tetragonal Zr3Si [P42/n, tetragonal], (101)-oriented surface by r²SCAN => surface energy 1.9 J/m^2
Ba4N2Cl5 [Immm], (110) surface by r2SCAN+rVV10 => surface energy 0.4 J/m^2